{"compound": "Si–C scission (cluster: Si(OH)F2-CH3, model for: low-k OSG, etchant: aq. OH⁻)", "system": "with 3 extra explicit water molecules and 1 M etchant, via an associative route", "method": "DLPNO-CCSD(T)/CBS//B3LYP-D4 plus ωB97M-V/SMD solvation", "remark": "this method missed its lab check; the change with temperature is unreliable", "log10 of the Eyring rate constant per bond (s⁻¹) at 80 °C and 1 M etchant": -10.3}
{"compound": "aqueous cleavage of the Si-O bond of Si(CH3)3-OSi(OH)3 (a cluster model of a silylated oxide or low-k film) by HF2⁻ with NH4⁺", "system": "1 M pre-complexed etchant, +3 explicit H2O, direct reaction, no adduct formed", "method": "ωB97M-V/C-PCM//B3LYP-D4", "remark": "this method missed its lab check; the change with temperature is unreliable", "lg(k/s⁻¹) per bond from Eyring theory at 80 °C and c(preassociated etchant) = 1 mol/L": -1.7}
{"compound": "Ti–O bond cleavage in Ti(OH)3-OTi(OH)3 (a cluster model of TiO2) by F⁻ in aqueous solution", "system": "3 additional explicit water molecules, 1 M etchant, pathway in which the metal first binds the incoming group", "method": "LC-ωPBE-D3(BJ)/SMD//B3LYP-D4", "remark": "this method missed its lab check; the change with temperature is unreliable; the metal has fewer neighbors than in many solids, so may react far more easily than its film; the metal may hold too few waters; ωB97M-V's barriers on metals are below measured ones; forms with a further bridge, which can be much lower, were left out", "log10 of the Eyring rate constant per bond (s⁻¹) at 80 °C and 1 M etchant": 5.8}
{"compound": "aqueous-phase hydrolysis of the Ga-P linkage by water in the Ga(OH)2(H2O)-PH2 cluster representing GaP", "system": "+2 explicit H2O, pure H2O, hydrolysis", "method": "r2SCAN-D4/SMD//B3LYP-D4", "remark": "this method missed its lab check; the change with temperature is unreliable; the metal has fewer neighbors than in many solids, so may react far more easily than its film; the metal may hold too few waters; ωB97M-V's barriers on metals are below measured ones", "decadic logarithm of the Eyring–Polanyi rate per bond in s⁻¹ at 80 °C in neat water": 4.9, "decadic logarithm of the Eyring–Polanyi rate per bond in s⁻¹ at 160 °C in neat water": 5.1}
{"compound": "Hf–O bond-breaking step in the wet etching of HfO2 (modeled by the Hf(OH)3-OHf(OH)3 cluster) by CH3COOH(aq)", "system": "3 additional explicit water molecules, 1 M etchant, pathway in which the metal first binds the incoming group", "method": "PBE0-D3(BJ)/SMD//B3LYP-D4", "remark": "this method missed its lab check; the change with temperature is unreliable; the metal has fewer neighbors than in many solids, so may react far more easily than its film; the metal may hold too few waters; ωB97M-V's barriers on metals are below measured ones; forms with a further bridge, which can be much lower, were left out", "log10 of the Eyring rate constant per bond (s⁻¹) at 80 °C and 1 M etchant": 5.5}
{"compound": "aqueous-phase hydrolysis of the In-P linkage by water in the In(OH)2(H2O)-PH2 cluster representing InP", "system": "1 further explicit water, in pure water, hydrolysis", "method": "LC-ωPBE-D3(BJ)/SMD//B3LYP-D4", "remark": "this method missed its lab check; the change with temperature is unreliable; the metal has fewer neighbors than in many solids, so may react far more easily than its film; the metal may hold too few waters; ωB97M-V's barriers on metals are below measured ones", "decadic logarithm of the Eyring–Polanyi rate per bond in s⁻¹ at 80 °C in neat water": -0.6, "decadic logarithm of the Eyring–Polanyi rate per bond in s⁻¹ at 160 °C in neat water": 0.5}
{"compound": "GeH2(SiH3)-H + CH3CO3H reaction in water (Ge-H bond oxidation, SiGe cluster model)", "system": "oxidation in a single elementary step, 1 molar etchant, 3 more waters included explicitly", "method": "LC-ωPBE-D3(BJ)/SMD//B3LYP-D4", "remark": "this method missed its lab check; the change with temperature is unreliable; B3LYP-D4 and ωB97M-V disagree, so the saddle may be misplaced; ωB97M-V's barriers for Ge and SiGe are far above those from measured etch rates", "log10 of the Eyring rate constant per bond (s⁻¹) at 80 °C and 1 M etchant": -11.2}
{"compound": "aqueous-phase oxidation of Si(OH)3-SnH3 (a model cluster for SiGeSn) with H2O2 at the Si-Sn bond", "system": "with 3 extra water molecules treated explicitly, 1 mol L⁻¹ etchant, oxidation via a multistep mechanism", "method": "LC-ωPBE-D3(BJ)/SMD//B3LYP-D4", "remark": "this method missed its lab check; the change with temperature is unreliable", "log10 of the Eyring rate constant per bond (s⁻¹) at 80 °C and 1 M etchant": -4.1}
{"compound": "the aqueous cleavage of the Ge-Ge bond of Ge(OH)3-GeH3 (a cluster model of germanium) by HF2⁻", "system": "3 further explicit waters, etchant at 1 mol/L, associative path", "method": "ωB97M-V/C-PCM//B3LYP-D4", "remark": "this method missed its lab check; the change with temperature is unreliable; ωB97M-V's barriers for Ge and SiGe are far above those from measured etch rates", "log10 of the Eyring rate constant per bond (s⁻¹) at 80 °C and 1 M etchant": -7.4}
{"compound": "the aqueous cleavage of the Si-Si bond of Si(OH)3-SiH3 (a cluster model of silicon) by OH⁻", "system": "2 further explicit waters, etchant at 1 mol/L, associative path", "method": "DLPNO-CCSD(T)/CBS//B3LYP-D4 plus ωB97M-V/SMD solvation", "remark": "this method missed its lab check; the change with temperature is unreliable", "log10 of the Eyring rate constant per bond (s⁻¹) at 80 °C and 1 M etchant": 5.1}
{"compound": "aqueous reaction SiF3-N(SiH3)2 + F⁻ (Si–N cleavage, SiN_x cluster model)", "system": "with 3 extra explicit water molecules and 1 M etchant, via an associative route", "method": "PBE0-D3(BJ)/SMD//B3LYP-D4", "remark": "this method missed its lab check; the change with temperature is unreliable; ωB97M-V's Si-N barriers are far below those from measured etch rates", "log10 of the Eyring rate constant per bond (s⁻¹) at 80 °C and 1 M etchant": 4.3}
{"compound": "TaO(OH)2–OTaO(OH)2 + H3O⁺(aq) (Ta–O acid hydrolysis, Ta2O5 cluster model)", "system": "1 M etchant, +4 explicit H2O, hydrolytic cleavage", "method": "PBE0-D3(BJ)/SMD//B3LYP-D4", "remark": "this method missed its lab check; the change with temperature is unreliable; the metal has fewer neighbors than in many solids, so may react far more easily than its film; the metal may hold too few waters; ωB97M-V's barriers on metals are below measured ones; forms with a further bridge, which can be much lower, were left out", "log10 of the Eyring rate constant per bond (s⁻¹) at 80 °C and 1 M etchant": 3.2, "log10 of the Eyring rate constant per bond (s⁻¹) at 160 °C and 1 M etchant": 5.0}
{"compound": "aqueous-phase reaction of HF2⁻ with Si(OH)2F-SiH3 (Si cluster model) that breaks the Si-Si bond", "system": "with 3 extra explicit water molecules and 1 M etchant, via an associative route", "method": "r2SCAN-D4/SMD//B3LYP-D4", "remark": "this method missed its lab check; the change with temperature is unreliable", "log10 of the Eyring rate constant per bond (s⁻¹) at 80 °C and 1 M etchant": 2.5}
{"compound": "Si-O scission by HF2⁻ (aqueous, HSQ cluster model SiH3-OSiH3)", "system": "with 3 extra explicit water molecules and 1 M etchant, via an associative route", "method": "LC-ωPBE-D3(BJ)/SMD//B3LYP-D4", "remark": "this method missed its lab check; the change with temperature is unreliable", "log10 of the Eyring rate constant per bond (s⁻¹) at 80 °C and 1 M etchant": 2.0}
{"compound": "H3PO4-facilitated water attack on cluster-modeled SiCN (Si(OH)3-N(CH3)2) with Si-N bond rupture in an aqueous medium", "system": "with 3 extra explicit water molecules and 1 M etchant, via an associative route", "method": "PBE0-D3(BJ)/SMD//B3LYP-D4", "remark": "this method missed its lab check; the change with temperature is unreliable; ωB97M-V's Si-N barriers are far below those from measured etch rates", "log10 of the Eyring rate constant per bond (s⁻¹) at 80 °C and 1 M etchant": 8.6, "log10 of the Eyring rate constant per bond (s⁻¹) at 160 °C and 1 M etchant": 9.3}
{"compound": "Si-Si bond cleavage in Si(OH)3-SiH3 (a cluster model of silicon) by F⁻ in aqueous solution", "system": "with 2 extra explicit water molecules and 1 M etchant, via an associative route", "method": "PBE0-D3(BJ)/SMD//B3LYP-D4", "remark": "this method missed its lab check; the change with temperature is unreliable; B3LYP-D4 and ωB97M-V disagree, so the saddle may be misplaced", "log10 of the Eyring rate constant per bond (s⁻¹) at 80 °C and 1 M etchant": 5.4}
{"compound": "aqueous cleavage of the Si-Si bond of Si(SiH3)(CH3)(OH)-SiH3 (a cluster model of silicon with carbon) by HF2⁻", "system": "with 3 extra explicit water molecules and 1 M etchant, via an associative route", "method": "DLPNO-CCSD(T)/CBS//B3LYP-D4 plus ωB97M-V/SMD solvation", "remark": "this method missed its lab check; the change with temperature is unreliable", "log10 of the Eyring rate constant per bond (s⁻¹) at 80 °C and 1 M etchant": 0.4}
{"compound": "aqueous Ti-O scission with OH⁻ as the etching species (Ti(OH)3-OTi(OH)3 cluster for TiO2)", "system": "1 M etchant, +3 explicit H2O, hydrolytic cleavage", "method": "r2SCAN-D4/SMD//B3LYP-D4", "remark": "this method missed its lab check; the change with temperature is unreliable; the metal has fewer neighbors than in many solids, so may react far more easily than its film; the metal may hold too few waters; ωB97M-V's barriers on metals are below measured ones; forms with a further bridge, which can be much lower, were left out", "log10 of the Eyring rate constant per bond (s⁻¹) at 80 °C and 1 M etchant": 7.4}
{"compound": "the aqueous cleavage of the Si-O bond of Si(OH)3-OH by HF with acetic acid", "system": "3 further explicit waters, etchant at 1 mol/L, its parts already together, associative path", "method": "r2SCAN-D4/SMD//B3LYP-D4", "remark": "this method missed its lab check; the change with temperature is unreliable", "lg(k/s⁻¹) per bond from Eyring theory at 80 °C and c(preassociated etchant) = 1 mol/L": 5.5}
{"compound": "the aqueous oxidation of the Si-Si bond of SiH-Si under the dimer of a nine-atom cage cut from Si(100) and capped with H (a cluster model of silicon) by HO2⁻", "system": "3 further explicit waters, etchant at 1 mol/L, multistep oxidation", "method": "LC-ωPBE-D3(BJ)/SMD//B3LYP-D4", "remark": "this method missed its lab check; the change with temperature is unreliable", "log10 of the Eyring rate constant per bond (s⁻¹) at 80 °C and 1 M etchant": 0.3}
{"compound": "HF-mediated Si–N bond breaking with H3O⁺ participation in the SiF3-NH2 cluster model of SiN_x in aqueous media", "system": "with 3 extra water molecules treated explicitly, 1 mol L⁻¹ preassembled etchant, via an associative pathway", "method": "ωB97M-V/C-PCM//B3LYP-D4", "remark": "this method missed its lab check; the change with temperature is unreliable; ωB97M-V's Si-N barriers are far below those from measured etch rates", "lg(k/s⁻¹) per bond from Eyring theory at 80 °C and c(preassociated etchant) = 1 mol/L": 2.2}
{"compound": "Si–N bond cleavage by H2O, aided by H2PO4⁻(aq), in the Si(OH)3-N(SiH3)2 cluster model of silicon nitride", "system": "with 3 extra explicit water molecules and 1 M etchant, via an associative route", "method": "LC-ωPBE-D3(BJ)/SMD//B3LYP-D4", "remark": "this method missed its lab check; the change with temperature is unreliable; ωB97M-V's Si-N barriers are far below those from measured etch rates", "log10 of the Eyring rate constant per bond (s⁻¹) at 80 °C and 1 M etchant": -0.9, "log10 of the Eyring rate constant per bond (s⁻¹) at 160 °C and 1 M etchant": -0.3}
{"compound": "aqueous cleavage of the Si-H bond of Si(SiH3)(PH2)(OH)-H (a cluster model of silicon with phosphorus) by HF2⁻", "system": "with 3 extra explicit water molecules and 1 M etchant, via an associative route", "method": "ωB97M-V/C-PCM//B3LYP-D4", "remark": "this method missed its lab check; the change with temperature is unreliable", "log10 of the Eyring rate constant per bond (s⁻¹) at 80 °C and 1 M etchant": 3.3}
{"compound": "aqueous-phase scission of the Si-O linkage by F⁻ in the Si(CH3)3-OH cluster representing a low-κ organosilicate dielectric", "system": "with 3 extra explicit water molecules and 1 M etchant, via an associative route", "method": "r2SCAN-D4/SMD//B3LYP-D4", "remark": "this method missed its lab check; the change with temperature is unreliable", "log10 of the Eyring rate constant per bond (s⁻¹) at 80 °C and 1 M etchant": -1.9}
{"compound": "cleavage of the Si–O bond by H2SO4 in water for the Si(OH)2F-OSi(OH)3 cluster model of SiO2", "system": "with 3 extra water molecules treated explicitly, 1 mol L⁻¹ preassembled etchant, via an associative pathway", "method": "r2SCAN-D4/SMD//B3LYP-D4", "remark": "this method missed its lab check; the change with temperature is unreliable", "lg(k/s⁻¹) per bond from Eyring theory at 80 °C and c(preassociated etchant) = 1 mol/L": 1.0, "lg(k/s⁻¹) per bond from Eyring theory at 160 °C and c(preassociated etchant) = 1 mol/L": 1.1}
{"compound": "aqueous Hf-O scission with H2PO4⁻ as the etching species (Hf(OH)3-OHf(OH)3 cluster for HfO2)", "system": "3 additional explicit water molecules, 1 M etchant, pathway in which the metal first binds the incoming group", "method": "PBE0-D3(BJ)/SMD//B3LYP-D4", "remark": "this method missed its lab check; the change with temperature is unreliable; the metal has fewer neighbors than in many solids, so may react far more easily than its film; the metal may hold too few waters; ωB97M-V's barriers on metals are below measured ones; forms with a further bridge, which can be much lower, were left out", "log10 of the Eyring rate constant per bond (s⁻¹) at 80 °C and 1 M etchant": 2.8, "log10 of the Eyring rate constant per bond (s⁻¹) at 160 °C and 1 M etchant": 4.4}
{"compound": "Si-H cleavage reaction between the OH⁻ anion and SiGe in aqueous media (cluster model: SiH(GeH3)F-H)", "system": "with 3 extra explicit water molecules and 1 M etchant, via an associative route", "method": "DLPNO-CCSD(T)/CBS//B3LYP-D4 plus ωB97M-V/SMD solvation", "remark": "this method missed its lab check; the change with temperature is unreliable; rough, as its top isn't a saddle", "log10 of the Eyring rate constant per bond (s⁻¹) at 80 °C and 1 M etchant": 4.3}
{"compound": "aqueous cleavage of the Si-Si bond of SiH(OH)-SiH2 in the ring SiH(OH)(SiH2)3 (a cluster model of amorphous silicon) by water", "system": "direct mechanism in pure water, no adduct, 3 extra explicit H2O", "method": "r2SCAN-D4/SMD//B3LYP-D4", "remark": "this method missed its lab check; the change with temperature is unreliable", "decadic logarithm of the Eyring–Polanyi rate per bond in s⁻¹ at 80 °C in neat water": 2.5, "decadic logarithm of the Eyring–Polanyi rate per bond in s⁻¹ at 160 °C in neat water": 2.9}
{"compound": "reaction of H2O2 with Ge(OGeH3)(OH)2–OGeH3 (model compound for GeO2) in water that cleaves the Ge–O linkage but not the reagent's O–O bond", "system": "with 3 extra explicit water molecules and 1 M etchant, via an associative route", "method": "r2SCAN-D4/SMD//B3LYP-D4", "remark": "this method missed its lab check; the change with temperature is unreliable; a lower path may exist", "log10 of the Eyring rate constant per bond (s⁻¹) at 80 °C and 1 M etchant": 3.2}
{"compound": "Si-Si bond cleavage in SiH2(OH)-SiF3 (a cluster model of silicon) by F⁻ in aqueous solution", "system": "with 3 extra explicit water molecules and 1 M etchant, via an associative route", "method": "r2SCAN-D4/SMD//B3LYP-D4", "remark": "this method missed its lab check; the change with temperature is unreliable", "log10 of the Eyring rate constant per bond (s⁻¹) at 80 °C and 1 M etchant": 7.7}
{"compound": "aqueous-phase hydrolysis of the Ge-Te linkage by water in the GeH2(OH)-TeGeH3 cluster representing GeTe", "system": "direct mechanism in pure water, no adduct, 3 extra explicit H2O", "method": "LC-ωPBE-D3(BJ)/SMD//B3LYP-D4", "remark": "this method missed its lab check; the change with temperature is unreliable", "decadic logarithm of the Eyring–Polanyi rate per bond in s⁻¹ at 80 °C in neat water": 1.6, "decadic logarithm of the Eyring–Polanyi rate per bond in s⁻¹ at 160 °C in neat water": 2.1}
{"compound": "breaking of the germanium-germanium bond in GeH(GeH3)F-GeH3 (a molecular model of germanium) by the HF2⁻ ion in water", "system": "with 3 extra explicit water molecules and 1 M etchant, via an associative route", "method": "PBE0-D3(BJ)/SMD//B3LYP-D4", "remark": "this method missed its lab check; the change with temperature is unreliable; ωB97M-V's barriers for Ge and SiGe are far above those from measured etch rates", "log10 of the Eyring rate constant per bond (s⁻¹) at 80 °C and 1 M etchant": -9.3}